First-principles data

| compound | space group | theory | net moment [μB per atom] |
|---|---|---|---|
| triclinic CuMoO3 (copper molybdenum oxide) | #2 | r2SCAN+U | 0.20 |